First-principles data

ScGe2SbS5, sheet
functional: RPBE
remark: doubtful
electron affinity χ: 5.4 eV